Computed values

[PBEsol] SnCd4Se4Te in R3m, (0001) in-plane biaxial strain of +0.8%: calculated band gap = 0.00 eV
[PBEsol] MnCo2Pd in P3m1 (remark: doubtful): magnetocrystalline anisotropy (positive for an easy axis) = -0.195 meV/atom, magnetocrystalline anisotropy per volume (positive for an easy axis) = -2.540 MJ/m³
[BLYP] Ba2SrInO in P4/mmm: calculated band gap = 0.00 eV
[r²SCAN+rVV10] Mo2Ti2S3Te5 in P3m1: lattice constant a = 3.475 Å, lattice constant c = 26.82 Å, density = 6.052 g/cm³, mean distance to the nearest neighbour = 2.592 Å
[PBEsol] CdGa4As4Se in Cm (remark: doubtful: it relaxed to a cell whose proportions differ from the given one's by over 8%): hole mass (harmonic mean over directions) = 0.052 m_e
[r²SCAN+D3(BJ)] InGa3S4 in R3m, at 2 GPa: change in volume = -4.907 %
[r2SCAN] BaSrH2Br4 in P1, 67% unlike-species pairs, P1 ordering: electron effective mass = 0.78 m_e
[TM] Ag2TeBr6 in R-3 (remark: doubtful: it includes the strain energy of another functional's geometry): formation energy = -0.50 eV/atom
[r²SCAN+SOC] Hf2Ti2NbN5 in R-3m: formation energy = -1.75 eV/atom
[PBEsol] Rb2LiAsF6 in Fm-3m, uniaxial strain ∥ [001]: -3.6%, transverse dimensions constant: calculated smallest direct gap = 4.915 eV
[GW (G0W0 from r²SCAN)] chalcopyrite zinc silicon phosphide, (110) in-plane biaxial strain of -1.6%: calculated band gap = 1.87 eV [experiment: unstrained ZnSiP2 (I-42d): band gap 2.2 eV (approximate value)]
[r2SCAN] NbV5 in Cmmm, (001) in-plane biaxial strain of -0.5%: density of states within about 0.2 eV of the Fermi level = 1.610 states/eV per atom, energy relative to the unstrained cell = 0.605 meV/atom, mean in-plane stress, positive in tension = -1.319 GPa
[GW (G0W0 from r²SCAN)] Mo2S2SeTe, freestanding sheet, in-plane εxx = εyy = +2.4%: calculated smallest direct gap = 2.007 eV
[WC] chalcopyrite magnesium silicon nitride: hole mass (harmonic mean over directions) = 1.433 m_e
[SOGGA] PbZnTe2 in P4/mmm: density of states within about 0.2 eV of the Fermi level = 0.295 states/eV per atom, mean Fermi velocity = 6.276 10⁵ m/s, shear modulus (Hill average) = 22.44 GPa, Young's modulus (Hill average) = 58.75 GPa, elastic constant C11 = 77.08 GPa, elastic constant C12 = 48.83 GPa
[PBEsol] Li2NiO2 in P-3m1, spiral magnetic structure, 120° turn angle: magnetic moment = 0.00 μB/atom